Simulation summary

We ran PET-OMAD-S (machine-learned potential) on a neutral antimony-on-bismuth antisite (SbBi) in tetragonal Rb2Mg2SbBi (space group P4mm) (24-atom cell, from the pure elements) and found that its defect formation enthalpy ΔHf is -0.3 eV.